Within ωB97M-V/C-PCM//B3LYP-D4 with no outer waters and a literature proton hydration energy, the aqueous equilibrium [Bi(C2H8N2)(H2O)5]³⁺ ⇌ [Bi(C2H8N2)(OH)(H2O)4]²⁺ + H⁺ (ligand, in any protonation state: ethylenediamine) (remark: the same calculation in ωB97M-V/SMD missed its lab check) is found to have an ionisation constant pKa at 25 °C of -9.0.